DFT results

## gas-phase reaction Ta(NtBu)(NEtMe)3 + NH3 → Ta(NtBu)(NH2)(NEtMe)2 + HNEtMe
ωB97M(2)//PBE0-D3(BJ) results
remark: not checked against measurements; the barrier from the reactants' complex may be much higher
single-step enthalpy barrier at 298 K from separated reactants: 26.6 kJ/mol